We ran optB88-vdW//rev-vdW-DF2 on the CF2CO adsorbate on Ru(0001) (remark: the same calculation in rev-vdW-DF2 missed its lab check on binding energies) and found that its Gibbs free energy change on adsorption (harmonic) at 200 °C and 10 Pa is -1.82 eV, its Gibbs free energy change on adsorption (harmonic) at 300 °C and 10 Pa is -1.53 eV and its Gibbs free energy change on adsorption (harmonic) at 400 °C and 10 Pa is -1.24 eV.